Computed values

| Crystal | Space group | System | Method | Remark | Result |
|---|---|---|---|---|---|
| isolated neutral Br–Br atom pair | - | zero of energy at infinitely separated atoms, lowest electronic state obtained | scalar-relativistic PBE0 | not checked against measurements | interaction energy (1.3 Å apart) 43.36 eV; interaction energy (1.4 Å apart) 27.35 eV; interaction energy (1.5 Å apart) 16.62 eV; interaction energy (1.6 Å apart) 9.483 eV; interaction energy (1.8 Å apart) 1.765 eV; interaction energy (2 Å apart) -1.286 eV |
| cubic Ag | Fm-3m, No. 225 | substitutional Li (Li_{Ag}) | r2SCAN | the same calculation in PBEsol missed its lab check | relaxation volume -2.4 Å³; slope of the formation energy with tensile biaxial strain in the (111) plane 17 meV/%; slope of the formation energy with tensile strain under uniaxial stress along [100] 2 meV/% |